α-cristobalite SiO2(101) slab terminated with F at an areal density of 4.9 nm⁻², etch step (*O)3SiF + HF(g) + HF(g) → (*O)2SiF2 + *OH + HF(g) (HF breaking the Si-O back bond, with a second HF as the proton's relay), 1.63 nm² cell by HSE06-D3(BJ)//r²SCAN+rVV10 with a CCSD(T) cluster correction (remark: not checked against measurements; a better way to the gas may need less) -> E_des of the gaseous product 0.29 eV
single gold adatom on suspended monolayer NbS2 (1H polytype) without defects by rev-vdW-DF2 (remark: the same calculation in r2SCAN+rVV10 missed its lab check) -> E_ads at the most favorable site, referenced to the isolated atom, positive for binding 2.01 eV, transition-state energy relative to the isolated atom, for passage through the sheet 0.89 eV, relative energy of the deepest site (zero: Au atom in its bulk) 1.36 eV, energy relative to bulk Au at the transition state for passing through 4.26 eV
p(2×2)-O/Ir(111) (0.25 ML, fcc hollow), C atom (bonded to 3 C and Ir) of intact adsorbed (1,3-cyclohexadiene)(methylcyclopentadienyl)iridium, coverage 0.98 per nm² by RPBE ΔSCF on r²SCAN+rVV10 geometries (remark: its lab check passed, but had no case like this) -> binding energy of the C 1s photoemission line (zero at the Fermi level, calibrated using one measured line) 285.32 eV
Mo_3 on fully CH3-terminated Si(111) (one CH3 on each top Si atom), unreacted with the surface by GGA-PBEsol (remark: the same calculation in r2SCAN+rVV10 missed its lab check; rests on an intact structure that is metastable against reacting with the surface; the flat form isn't level) -> energy of the heaped or upright form less the flat-lying form -0.32 eV
hexagonal Sr-Ag compound SrAg5 in P6/mmm, No. 191, r2SCAN structure by HSE06 + Boltzmann transport with a constant mean free path (remark: the same calculation in r2SCAN missed its lab check) -> Hall carrier density at 295 K from the absolute value of the average Hall coefficient 3.48 ×10²² cm⁻³, μ_Hall/ℓ (T = 295 K, MFP ℓ in nm) 1.52 cm²/(V s)
clean GaAs(110), reaction Zn (adatom) + Ga (top layer) → Zn (top layer) + Ga (adatom) (an adatom's exchange into the top layer), 1.35 nm² cell by RPBE//r²SCAN+rVV10 (remark: not checked against measurements) -> energy of reaction 0.15 eV
gaseous Ba(guan)2, guan: N,N'-diisopropyl-2-dimethylamidoguanidinato by PBE0-D3(BJ) -> permanent dipole moment 2.40 D, HOMO level -5.17 eV, calculated ΔE_HOMO-LUMO 4.49 eV, ZPE 1514.2 kJ/mol, S°_298 856 J/(mol K), harmonic frequency of the mode with the highest IR intensity 1546 cm⁻¹
amorphous In-Zn-O with In:Zn = 1:1, O atom (bonded to 3 In and 1 Zn; 3.27 Å from the defect) at interstitial H (charge -1; as H on metal; nearest metals Zn at 1.7 Å, In at 1.8 Å, Zn at 2.7 Å, Zn at 2.8 Å and Zn at 2.8 Å) by LAK on r²SCAN geometries (remark: such values missed their lab check; a learned potential made the glass; usually not the lowest form at this charge) -> ¹⁷O C_Q -2.49 MHz